First-principles data

cubic Sr2BrCl3 (Pn-3m) / r²SCAN / net magnetic moment 0.00 μB per atom